Computed values

Crystal  Space group  Method  Result
RbTeS3  P-1  r²SCAN+rVV10  B/G ratio 1.80; longitudinal elastic wave velocity (vl) 2.68 km s⁻¹; transverse wave speed cT 1.52 km s⁻¹; Debye-averaged speed of sound 1.69 km s⁻¹; T_Debye 163 K; amorphous limit of the lattice thermal conductivity 0.34 W m-1 K-1
NaHg2TcO4 (sodium mercury technetium oxide)  I-4m2  r²SCAN+SOC  valence-band spin-splitting energy 0.00 meV; spin-splitting energy ΔE (CB) 6 meV